DFT results

cubic aluminum phosphide, carriers: holes / HSE06 hybrid DFT / hole effective mass along the lightest direction (HSE06, no SOC): 0.59 m_0 / HSE06 hole effective mass along the heaviest direction without SOC: 0.59 m_0 / assured DOS mass md* for holes from non-SOC HSE06: 2.32 m_0 / non-SOC HSE06 hole complexity factor: 7.8 / assured HSE06 complexity factor for holes without spin-orbit coupling: 7.8 / minimum vertical separation between the two highest valence bands near the VBM (HSE06 without SOC): 0.00 eV